1. La3Ni2Ge2 (space group Immm): r²SCAN+rVV10 density of states within about 0.2 eV of the Fermi level 0.764 states/eV per atom
2. Cs2AlGaC4O12 (space group P-1), uniaxial strain ∥ [100]: +1%: DFT (LDA) calculated smallest direct gap 4.006 eV